Simulation summary

crystal  space group  system  method  remark  result
amorphous Ga-Zn oxide (Ga:Zn = 1:2)  -  H atom (neighbours Ga at 1.54 Å (which has 3 O); nearest O at 2.71 and 2.90 Å) at an O vacancy holding one H (charge +1; as H on metal; the missing O was bonded to 2 Ga and 2 Zn; nearest metals Ga at 1.7 Å, Zn at 2.5 Å, Zn at 2.7 Å, Zn at 3.4 Å and Ga at 3.6 Å)  r2SCAN  such values missed their lab check, which had only other elements; a learned potential made the glass; includes a lasting rearrangement of the glass  C_Q (e²qQ/h) of ²H 0.083 MHz; EFG tensor asymmetry 0.05
HfO2  P42/nmc  interstitial Ru  r2SCAN  this charge state isn't settled  minimum Ru–O interatomic distance in charge state +6 1.86 angstrom; minimum Ru–O interatomic distance in charge state +5 1.91 angstrom; minimum Ru–O interatomic distance in charge state +3 1.99 angstrom; minimum Ru–O interatomic distance in charge state +2 2.03 angstrom; minimum Ru–O interatomic distance in charge state 0 2.03 angstrom; minimum Ru–O interatomic distance in charge state -1 2.11 angstrom
gaseous FeOCl⁺  -  quintet, cation of: chlorooxoiron  ωB97X-D3(BJ)  -  Hirshfeld partial charge on iron 0.95 e; Hirshfeld partial charge on oxygen -0.06 e; Hirshfeld partial charge on chlorine 0.12 e; Hirshfeld spin density on Fe 3.30; Hirshfeld spin density on O 0.46; Hirshfeld spin density on Cl 0.24
gaseous Si(tBu)Cl2  -  name: (tert-butyl)dichlorosilicon  ωB97M-V//ωB97X-D3(BJ)  -  EA_adiab 2.35 eV
amorphous In2O3  -  H atom (neighbours In at 1.92 Å (which has 6 O), In at 1.93 Å (5 O); nearest O at 2.41 and 2.60 Å) at an O vacancy holding one H (charge -1; as H on metal; the missing O was bonded to 3 In; nearest metals In at 1.8 Å, In at 1.9 Å, In at 2.2 Å, In at 3.5 Å and In at 3.5 Å)  HSE06 on r2SCAN geometries  such values missed their lab check, which had only other elements; a learned potential made the glass; it may ionize in a larger cell; metals trap two of the electrons, and in HSE06 such forms are almost never as stable as charge +1  C_Q (e²qQ/h) of ²H 0.044 MHz; EFG tensor asymmetry 0.45
W (110), bare  -  reaction PhNMe2 → C8H10N* + H* (by C-H scission; PhNMe2 = N,N-dimethylaniline), lateral cell area: 1.13 nm²  r2SCAN+rVV10  -  net Bader charge of the reacting C atom at the TS 0.10 e; net Bader charge of the reacting H atom at the TS -0.09 e
freestanding (010)-oriented ZrO2 thin film 6 cation layers thick, cut from the ferroelectric orthorhombic Pca2_1 phase  -  polar axis along c, under +1.5% biaxial strain, clean surfaces  HSE06 on r2SCAN+rVV10 geometries  not checked against measurements  energy of the corresponding bulk at the same strain with respect to unstrained monoclinic (P21/c) bulk 82.7 meV per cation
C2H4/H/Si0.5Ge0.5(100)-(2×1) with 1 ML H, i.e. one H per surface dimer atom  -  coverage 0.82 per nm², reacted: C2H5 (with H from the surface, on Si)  rev-vdW-DF2//r2SCAN+rVV10  not checked against measurements; one random arrangement of the alloy; other products may be lower  adsorption energy with surface reaction, referenced to the gas-phase molecule (exothermic negative) -1.51 eV
amorphous Si3N4, surface groups: 4.3 NH2/nm² + 4.3 NH/nm²  -  MoF6 adsorbed on a full inhibitor layer of acetic acid (bound by AcOH + NH2* → C2H3O2* + NH3; 4.3 per nm²), lateral cell area: 1.16 nm²  r2SCAN+rVV10  not checked against measurements; one patch of a glass that a learned potential made; the slab has a lower form  molecular ΔE_ads (negative for binding) -0.59 eV
pair of neutral K and Sc atoms in vacuum  -  energetically most favorable electronic state identified  scalar-relativistic r2SCAN  -  ε_HOMO(R = 0.5 Å) -5.19 eV; ε_HOMO(R = 0.6 Å) -5.95 eV; ε_HOMO(R = 0.7 Å) -5.46 eV; ε_HOMO(R = 0.8 Å) -4.18 eV; ε_HOMO(R = 0.9 Å) -4.37 eV; ε_HOMO(R = 1 Å) -3.92 eV
amorphous HfSiO4 network  -  reaction Si-O + H2 → Si-H + H-O of one molecule with one Si-O bond, one reaction site chosen for a low transition state: 1.62 Å bond, attacked Si 4-fold coordinated by O, leaving O linked to 1 Si and 2 Hf, making angles of 98° and 155° with the bond  r2SCAN on r2SCAN+rVV10 geometries  not checked against measurements; a learned potential made the glass; the search is unsure in glasses with a metal  pre-reactive complex energy relative to the separated reactants (free molecule and empty glass) 0.30 eV
cubic Ag  Fm-3m  γ-line for a rigid shift of 1/6[11-2] on the (111) plane  PBEsol on r2SCAN geometries  not checked against measurements  unstable stacking-fault energy, relaxed only along the normal 121 mJ/m²; γ-surface energy at the full slip vector, atoms relaxed only perpendicular to the slip plane 26.0 mJ/m²